Computed values

one-shot HSE06 on r2SCAN+rVV10 orbitals and geometries run on m-ZrO2 (100) slab in vacuum (P21/c, 6 cation layers), with 2 H2O taken up on each face per 28 Å² cell (remark: not checked against measurements) finished: formation energy relative to monoclinic P21/c bulk and gas-phase H2O at 0 K = -4.9 meV per cation
LDA on r2SCAN+rVV10 geometries run on m-Hf0.5Zr0.5O2 (011) slab in vacuum (P21/c, 8 cation layers), Hf and Zr in alternate planes, with 4 H2O taken up on each face per 38 Å² cell (remark: not checked against measurements) finished: formation energy relative to monoclinic P21/c bulk and gas-phase H2O at 0 K = -295.3 meV per cation
LDA on r2SCAN+rVV10 geometries run on a free-standing (010) film of 2 cation layers cut from polar orthorhombic (Pca21) HfO2, polar axis c, with 2 H2O taken up on each face per 26 Å² cell (remark: not checked against measurements) finished: formation energy relative to monoclinic P21/c bulk and gas-phase H2O at 0 K = -316.3 meV per cation, energy of the parent bulk crystal relative to the bulk monoclinic (P21/c) phase = 48.6 meV per cation